Simulation summary

According to r2SCAN+D4, selenium replacing iodine in AuSr4N2I (R-3m) (1 in 4) (remark: doubtful: it includes the strain energy of another functional's geometry) has a substitutional energy of 1.22 eV. At the DFT-PBEsol level, a Li$_{Cu}$ center in ZrCuSi$_2$ (P4/nmm) (1 in 8) shows a substitutional energy of 0.30 eV.